## bare monoclinic ZrO2(-111), F atom (in C2F3O2; bonded to C; one of 3 alike) of reacted CF3COOH (split into C2F3O2 (on Zr) and H (on O)), coverage 0.75 per nm²
HSE06 ΔSCF on r2SCAN+rVV10 geometries results
remark: not checked against measurements; other products may be lower
core-level F 1s binding-energy shift (relative to F bonded to C in gaseous CF3COOH): -1.54 eV

## sinoite (N2OSi2), Al-F pair (Al_Si–F_O), charge 0, atom: F with 1 Si at 1.70 Å and 1 Al at 1.83 Å, part of the defect
r2SCAN ΔSCF results
remark: such values missed their lab check, which had only other elements
core-level F 1s binding-energy shift (relative to F on O's site at charge +1): -0.79 eV
initial-state part of the F 1s shift (relative to F on O's site at charge +1): -1.06 eV
final-state (screening) part of the F 1s shift (relative to F on O's site at charge +1): 0.27 eV

## monoclinic HfO2 (P21/c), F on O's site next to In on Hf's site, charge -2, on the O site with 3 Hf at 2.04 to 2.14 Å, atom: F with 3 Hf at 2.09 to 2.51 Å and 5 O at 2.25 to 2.54 Å, part of the defect
HSE06 ΔSCF on r2SCAN geometries results
remark: such values missed their lab check, which had only other elements
core-level F 1s binding-energy shift (relative to F on O's site at charge +1): -2.43 eV

## bare TiN(100), F atom (bonded to C) of intact adsorbed CF, coverage 0.86 per nm²
r2SCAN ΔSCF on r2SCAN+rVV10 geometries results
remark: not checked against measurements; at best metastable, as a reacted form is lower
core-level F 1s binding-energy shift (relative to F bonded to H in gaseous HF, after adding the adsorbate-free surface's work function): -6.07 eV
initial-state part of the F 1s shift (relative to F bonded to H in gaseous HF, after adding the adsorbate-free surface's work function): -1.00 eV
final-state (screening) part of the F 1s shift (relative to F bonded to H in gaseous HF, after adding the adsorbate-free surface's work function): -5.07 eV

## TMS-functionalized α-cristobalite SiO2(101) with 2.4 O-TMS and 2.4 OH per nm², F atom (in a molecule with no bond to the surface; bonded to C; one of 3 alike) of intact adsorbed CF3COOH, θ = 0.61 nm⁻²
r2SCAN ΔSCF on r2SCAN+rVV10 geometries results
remark: not checked against measurements; one of several forms of this termination; at best metastable, as a reacted form is lower
core-level F 1s binding-energy shift (relative to F bonded to C in gaseous CF3COOH): -1.12 eV
initial-state part of the F 1s shift (relative to F bonded to C in gaseous CF3COOH): -0.28 eV
final-state (screening) part of the F 1s shift (relative to F bonded to C in gaseous CF3COOH): -0.84 eV

## clean Ir(111) surface, F atom (bonded to C; one of 6 alike) of intact adsorbed hexafluoroacetylacetone (enol), θ = 0.98 nm⁻²
RPBE ΔSCF on r2SCAN+rVV10 geometries results
remark: not checked against measurements
core-level F 1s binding-energy shift (relative to F bonded to C in gaseous Hhfac, a mean over 6 such atoms, after adding the adsorbate-free surface's work function): -2.04 eV

## clean Cu(111) surface, F atom (bonded to S; F-S 1.69 Å; one of 2 alike) of intact adsorbed SF4, θ = 1.14 nm⁻²
RPBE ΔSCF on r2SCAN+rVV10 geometries results
remark: not checked against measurements
core-level F 1s binding-energy shift (relative to F bonded to S in gaseous SF4, F-S 1.66 Å, after adding the adsorbate-free surface's work function): -3.11 eV

## 2H-MoS2 (#194), F-P pair (F_S–P_S), 2H polytype, at the measured lattice, charge 0, atom: F with 3 Mo at 2.20 to 2.23 Å and 1 S at 2.80 Å, part of the defect
PBEsol ΔSCF on r2SCAN geometries results
remark: such values missed their lab check, which had only other elements
core-level F 1s binding-energy shift (relative to F on S's site at charge -1): 2.01 eV

## fluorinated wurtzite ZnO(10-10) (F coverage 11.9 nm⁻²), F atom (in F5Mo; bonded to Mo, and to Zn of the surface; F-Mo 1.98 Å, F-surface Zn 2.13 Å) of reacted MoF6 (split into F5MoO (with O from the slab, on Zn) and F (on Zn)), θ = 0.75 nm⁻²
HSE06 ΔSCF on r2SCAN+rVV10 geometries results
remark: not checked against measurements; the surface is metastable, as it has a lower form; other products may be lower
core-level F 1s binding-energy shift (relative to F bonded to Mo in gaseous MoF6): -1.16 eV

## clean W(110) surface, F atom (bonded to C, and to W of the surface; one of 3 alike) of intact adsorbed hexafluorobutadiene, θ = 0.88 nm⁻²
RPBE ΔSCF on r2SCAN+rVV10 geometries results
remark: not checked against measurements; at best metastable, as a reacted form is lower
core-level F 1s binding-energy shift (relative to F bonded to C in gaseous C4F6, a mean over 3 such atoms, after adding the adsorbate-free surface's work function): -4.08 eV

## bare anatase TiO2(101), F atom (bonded to C, and to Ti of the surface) of intact adsorbed hexafluoroacetylacetone (enol), coverage 0.86 per nm²
PBEsol ΔSCF on r2SCAN+rVV10 geometries results
remark: not checked against measurements; at best metastable, as a reacted form is lower
core-level F 1s binding-energy shift (relative to F bonded to C in gaseous Hhfac, 1.32 Å from its heavy neighbour): -1.59 eV

## Ru(0001)-(1×1)-H with H in all fcc hollows, F atom (bonded to Ru of the surface; F-surface Ru 2.01 Å) of reacted ClF3 (split into ClF2 (on Ru) and F (on Ru)), θ = 0.99 nm⁻²
r2SCAN ΔSCF on r2SCAN+rVV10 geometries results
remark: not checked against measurements; other products may be lower
core-level F 1s binding-energy shift (relative to F bonded to Cl in gaseous ClF3, a mean over 3 such atoms, after adding the adsorbate-free surface's work function): -6.26 eV
initial-state part of the F 1s shift (relative to F bonded to Cl in gaseous ClF3, a mean over 3 such atoms, after adding the adsorbate-free surface's work function): -2.97 eV
final-state (screening) part of the F 1s shift (relative to F bonded to Cl in gaseous ClF3, a mean over 3 such atoms, after adding the adsorbate-free surface's work function): -3.29 eV

## beta-Si3N4 (0001) (clean surface), F atom (in F4Mo; bonded to Mo; F-Mo 1.83 Å; one of 2 alike) of reacted MoF6 (split into F3Mo (on N) and 3 × F (on Si)), θ = 0.67 nm⁻²
PBEsol ΔSCF on r2SCAN+rVV10 geometries results
remark: not checked against measurements; the surface is metastable, as it has a lower form; other products may be lower; less sure, as electrons probably drifted into a level that the hole pulls down
core-level F 1s binding-energy shift (relative to F bonded to Mo in gaseous MoF6): -1.97 eV

## hydroxylated (0001) surface of hexagonal La2O3 with 10.0 OH groups per nm², F atom (bonded to La of the surface; accepting 3 H bonds from O) of reacted F2 (split into 2 × F (on La)), θ = 0.83 nm⁻²
HSE06 ΔSCF on r2SCAN+rVV10 geometries results
remark: not checked against measurements; one of several forms of this termination; the surface is metastable, as it has a lower form; other products may be lower; a little less sure, as it converged slowly
core-level F 1s binding-energy shift (relative to F bonded to F in gaseous F2): -10.28 eV

## pristine AlN(10-10), F atom (in F4Mo; bonded to Mo) of reacted MoF6 (split into F4Mo (on Al and N) and 2 × F (on Al)), θ = 1.08 nm⁻²
HSE06 ΔSCF on r2SCAN+rVV10 geometries results
remark: not checked against measurements; other products may be lower; less sure, as electrons probably drifted into a level that the hole pulls down
core-level F 1s binding-energy shift (relative to F bonded to Mo in gaseous MoF6): -3.51 eV

## a-InGaZnO4 (6.9 OH/nm²), F atom (in a molecule with no bond to the surface; bonded to H; accepting 2 H bonds from O, donating an H bond to O) of intact adsorbed HF, θ = 0.86 nm⁻²
HSE06 ΔSCF on r2SCAN+rVV10 geometries results
remark: not checked against measurements; one small patch, and a learned potential made the glass; the surface is metastable, as it has a lower form; at best metastable, as a reacted form is lower; a bond of the surface opens
core-level F 1s binding-energy shift (relative to F bonded to H in gaseous HF): -4.92 eV